Computed values

compound, space group, case, theory, result
zinc vanadium selenide ZnV₂Se₄, "C2/m, No. 12", +1% biaxial strain parallel to (001), BEEF-vdW, calculated band gap 0.0 eV
thallium niobium bromide Tl₂NbBr₆, "C2/m, No. 12", -, r²SCAN, atomic volume 32 A^3/atom